Formula & Symmetry & Case & Theory & Mean outward relaxation of the nearest neighbours around the defect [Å] & Largest displacement magnitude among host-lattice atoms [Å] \\
\hline
AlIn$_2$N$_6$Sc$_3$ & P31m, #157 & neutral Al-on-In antisite defect, 36-atom supercell & r²SCAN & -0.213 & 0.232 \\
2H-carborundum & P6$_3$mc, #186 & neutral Si vacancy, 36-atom supercell & PBE & 0.188 & 0.201 \\